Simulation summary

At the PBE0-D3(BJ) level, the gas-phase reaction SiMe3(iPr-amd) → SiMe3 + iPr-amd (iPr-amd: N,N'-diisopropylacetamidinato) shows a smallest Si-N interatomic distance to the leaving ligand in the reactant of 1.792 Å, a maximum Si-N distance to the leaving ligand in the reactant of 2.658 Å, a total Wiberg-Mayer bond index to the leaving ligand of 0.83, a compliance-based force constant of the bond that breaks of 299 N/m, a QTAIM charge of the leaving ligand in the reactant of -0.78 e and a ΔE_elec for dissociation into unrelaxed fragments of 431 kJ mol⁻¹.